First-principles data

crystal  space group  case  functional  remark  result
Sn2YZn  P4/nmm  r2SCAN structure  LAK + Boltzmann transport with a constant mean free path  the same calculation in r2SCAN missed its lab check  low-field Hall coefficient R0 for H ∥ a at T = 295 K 3.50 ×10⁻¹⁰ m³/C; RH (ordinary, B → 0, B ∥ c, T = 295 K, negative if electron-like) 2.08 ×10⁻¹⁰ m³/C; direction-averaged initial slope dρ_H/dB of the ordinary Hall resistivity at 295 K (negative if electron-like) 3.03 ×10⁻¹⁰ m³/C
CoSi2  Fm-3m  free-standing 1.2 nm diameter [100] nanowire, 48 atoms per repeat, as Co16Si32  r2SCAN meta-GGA  not checked against measurements; magnetic here, unlike the bulk, perhaps spuriously  formation energy per atom relative to the parent bulk crystal at 0 K 0.564 eV/atom; excess energy per unit nominal surface area at 0 K 2.17 J/m2
gallium(III) nitride  P6_3mc  In_Ga at the (11-20) prismatic stacking fault, with a shift of 1/2[1-101], charge 0  r2SCAN meta-GGA  not checked against measurements  E_seg at the site nearest the fault plane, negative for binding -0.132 eV
lone iridium adatom at an A step on Ir(111) whose edge has tin in every second site  -  -  DFT (PBEsol)  the same calculation in r2SCAN+rVV10 missed its lab check on barriers; the adatom is metastable, as it's lower once it enters or rearranges the surface; the added element's arrangement is assumed  upper-terrace surface diffusion activation energy, hop mechanism 0.384 eV; energy barrier for hops parallel to the step, at its lower edge 1.212 eV; Ea for step descent by hopping (initial state at the upper step edge) 1.034 eV; EES (hopping), descent saddle relative to terrace saddle 0.607 eV; step-edge exchange barrier for downward transport, referenced to the adatom at the upper edge 0.076 eV; ESB for descent by exchange (descent transition state relative to terrace transition state) -0.351 eV
AlFI2* dissociation to AlI2* + F* on the CoAl(110) surface exposing both Al and Co  -  -  harmonic transition-state theory on optB88-vdW//rev-vdW-DF2  the same calculation in rev-vdW-DF2 missed its lab check on barriers; an adsorbate has partly split; the barrier may be too low, as DFT didn't follow the whole path  log10 k_fwd (s⁻¹) at 200 °C -5.3; log10 k_fwd (s⁻¹) at 300 °C -2.1; log10 k_fwd (s⁻¹) at 400 °C 0.2
HCOO adsorbed on the Ru (0001) facet  -  -  rev-vdW-DF2  -  net Bader charge of the adsorbate -0.59 e; work function change upon adsorption at one adsorbate per 1.02 nm² -0.34 eV; highest harmonic wavenumber of the adsorbate 2962 1/cm
c-boron monoarsenide  -  P replacing B, neutral, 1e20 defects/cm³  HSE06 (partly with r2SCAN force constants) + T-matrix and Boltzmann transport  the same calculation in r2SCAN missed its lab check; rough, as its electronic state depends on the k-points; the force constants are rough  lattice contribution to the thermal conductivity at 200 K 115 W/m-K; lattice contribution to the thermal conductivity at 400 K 90.5 W/m-K; lattice contribution to the thermal conductivity at 600 K 78.2 W/m-K
bare TiN(100)  -  reaction [C4H7O]* + Ru(PhEt)(Et-chd) → [C4H7O]Ru(PhEt)* + Et-chd (Ru(PhEt)(Et-chd) = (1-ethyl-1,4-cyclohexadiene)(ethylbenzene)ruthenium) at a full inhibitor layer of butanal (bound by butanal → C4H7O* + ½ H2; 5.6 per nm²), 1.78 nm² cell, gas at 10 Pa  transition-state theory on optB88-vdW//r2SCAN+rVV10  not checked against measurements; from a constrained structure, not a true saddle; with estimated vibrations  log10 of the fraction of impinging molecules that react at 250 °C -47.1
Al5W  P6_322  randomly distributed W vacancies, 6.2 per 100 lattice sites, or 38% of the W sites  DFT (PBEsol)  -  smallest nearest-neighbour separation between tungsten atoms 4.80 Å; shortest W–Al distance 2.69 Å; smallest nearest-neighbour separation between aluminum atoms 2.68 Å
a-InGaZnO4  -  Ga atom (bonded to 5 O; 3.14 Å from the defect) at an O vacancy holding two H (charge 0; as two H on metals; the missing O was bonded to 1 Ga and 2 Zn; nearest metals Zn at 1.5 Å, Zn at 2.7 Å, Zn at 2.8 Å, Zn at 3.5 Å and Ga at 3.5 Å)  LAK on r2SCAN geometries  such values missed their lab check; a learned potential made the glass; the structure isn't a minimum in HSE06; includes a lasting rearrangement of the glass  ⁷¹Ga QCC (C_Q) -13.5 MHz
C-type yttrium(III) oxide  -  N replacing O, charge -1, atom: Y with 1 N at 2.23 Å and 5 O at 2.26 to 2.38 Å, 2.2 Å from the defect  r2SCAN meta-GGA  -  ground-state partial charge on yttrium from Bader analysis 2.13 e; shift in the QTAIM atomic charge of Y from its value in the defect-free crystal -0.07 e
elemental silicon-I  -  interstitial H complexed with interstitial Fe, charge +2, spin 3/2, about Cs symmetry, nucleus: Si with 4 Si at 2.35 to 2.39 Å and 1 Fe at 2.81 Å, 2.81 Å from the atom with the most spin  DD-PBE0 on HSE06 geometries  the isotropic part lacks core polarization  isotropic hyperfine interaction with the ²⁹Si nucleus -4.39 MHz; anisotropic HF interaction constant b for ²⁹Si (defined by A∥ = a + 2b) 0.73 MHz
a Ga dangling bond (backed by three N) near the interface of Si3N4 on the polar faces of Al0.25Ga0.75N  -  0.6 Å into the Al0.25Ga0.75N from interface 1, the metal face, (0001), of Al0.25Ga0.75N against Si3N4, total charge 0, reaction: Ga-H + H′2 → Ga-H′ + HH′  r2SCAN + harmonic transition-state theory  one path at one site in one model; the bonds that change differ from those named; only H's modes are counted; no tunnelling; not checked against measurements  kf,H/kf,D at 125 °C 1.1; kf,H/kf,D at 400 °C 1.2; reverse H/D kinetic isotope effect at 125 °C 1.1; reverse H/D kinetic isotope effect at 400 °C 1.2
one Zn atom incorporated in the a-SiC:H network with 42% H  -  mean over cells' lowest sites  HSE06 on r2SCAN geometries  not checked against measurements; the glass is a bond-switching model; a charge between them is left out, as it didn't stay on the guest  E(0/2+) - E_VBM 0.47 eV
amorphous indium gallium oxide with an atomic In:Ga ratio of 1:1  -  O atom (bonded to 1 In and 2 Ga at 1.81 to 2.14 Å), defect-free, quenched sample 1  HSE06 on r2SCAN geometries  such values missed their lab check; a learned potential made the glass  ¹⁷O quadrupole coupling C_Q (eQV_zz/h) 4.50 MHz
SiO2 (amorphous, F coverage 4.1 nm⁻²)  -  etch step (*O)SiF3 + FNO(g) → *ONO + SiF4(g) (FNO breaking the last Si-O back bond; once the site has reacted with 1 HF), at the Si that starts bonded to F at 1.56, F at 1.57, F at 1.57 and O at 1.61 Å, whose 1.61 Å bond breaks, 1.45 nm² cell  transition-state theory on rev-vdW-DF2//r2SCAN+rVV10  r2SCAN+rVV10 missed its lab check on barriers; a lower path may exist; one patch of a glass that a learned potential made; one site of one small amorphous model; the surface is metastable, as it has a lower form  log10 of the reaction rate per free site in s⁻¹ from the gas phase at 1 Torr and 25 °C -5.4; log10 of the reaction rate per free site in s⁻¹ from the gas phase at 1 Torr and 250 °C -2.9; log10 of the reaction rate per free site in s⁻¹ from the gas phase at 1 Torr and 600 °C -1.3; base-10 logarithm of the first-order rate constant in s⁻¹ for reaction of the adsorbed reactant at 25 °C 2.7; base-10 logarithm of the first-order rate constant in s⁻¹ for reaction of the adsorbed reactant at 250 °C 5.9
interstitial F in amorphous In-Ga-Zn oxide (In:Ga:Zn = 1:3:2)  -  at a site where it rests at charge -1 as a fluoride ion, with F bonded to Zn at 2.07 Å, Zn at 2.11 Å, In at 2.16 Å, Fermi level at the conduction band minimum, against ½F2  HSE06 hybrid DFT  a learned potential made the glass; not checked against measurements; one site in one model  E^f (q = -1) -3.35 eV
heavily antimony-doped 3C-SiC (F-43m, doping concentration 3.0×10²¹ cm⁻³, 6.25% Si-site substitution)  -  periodic array of neutral dopants, at the undoped r2SCAN lattice, no spin-orbit coupling  LAK on r2SCAN geometries  not checked against measurements  mean energy of the Sb s level in the conduction band (above the valence band edge) 5.21 eV; bottom of the Sb s level in the conduction band (above the valence band edge) 4.64 eV; top of the Sb s level in the conduction band (above the valence band edge) 5.56 eV; filling of the Sb s level in the conduction band 0.0 %; share on Sb of the Sb s level in the conduction band 33 %
the gas-phase dissociative ionization e⁻ + GeCpCl3 → GeCl3⁺ + Cp + 2 e⁻  -  -  B2GP-PLYP-D3(BJ)//ωB97X-D3(BJ)  not checked against measurements  thermochemical threshold Eth(0 K) 11.16 eV
single ruthenium adatom on Cu(111) whose surface layer is a quarter Mg  -  -  transition-state theory on RPBE with r2SCAN+rVV10's prefactor  not checked against measurements; functionals disagree on its spin; the added element's arrangement is assumed  per-path rate constant for hopping in the lowest-barrier direction at 25 °C 3.4 s⁻¹; per-path rate constant for hopping in the lowest-barrier direction at 100 °C 870 s⁻¹; per-path rate constant for hopping in the lowest-barrier direction at 250 °C 480000 s⁻¹; per-path rate constant for hopping in the lowest-barrier direction at 400 °C 1.6e+07 s⁻¹
perovskite SrTiO3 with 1 Zr for Ti in 4 formula units  -  (111) film at 0% biaxial strain, space group P1, pseudocubic axes a ≤ b ≤ c  PBEsol on r2SCAN+rVV10 geometries  not checked against measurements; for one orientation of the dopants  mean Z*aa(Sr) 2.51 e; avg. Sr Born effective charge (BEC, bb component) 2.51 e; site-averaged BEC of Sr along c 2.59 e; mean Z*aa(Zr) 6.47 e; avg. Zr Born effective charge (BEC, bb component) 6.50 e; site-averaged BEC of Zr along c 6.56 e
bare W(110)  -  ordered monolayer of the thiol C11H24S (R-SH → RS* + ½ H2, R = undecyl)  rev-vdW-DF2  not checked against measurements; a small difference, which magnifies errors  reaction energy per additional molecule as coverage goes from 3.54 to 4.04 nm⁻² (negative if favourable) -2.3 eV; reaction energy per additional molecule as coverage goes from 4.04 to 4.72 nm⁻² (negative if favourable) -3.2 eV
parallel bilayer of ZrS2 on H-MoTe2 with its upper layer shifted 5/12 of the cell's long diagonal from AbA AbC stacking  -  sites lettered from the bottom, anions in capitals, strained to a common lattice, AbA BcA is at 1/3  r2SCAN+rVV10  not checked against measurements; rough, as the gap is nearly or fully closed  E − E(AbA BcA) 12.12 meV per unit cell; van der Waals gap (distance between facing atomic planes) 3.299 Å; potential step (top vacuum minus bottom vacuum) -272.4 mV
gas-phase dissociative ionization e⁻ + GeMe(CF3) → GeMe + CF3⁺ + 2 e⁻  -  -  CCSD(T)//ωB97X-D3(BJ)  not checked against measurements  thermochemical threshold Eth(0 K) 11.87 eV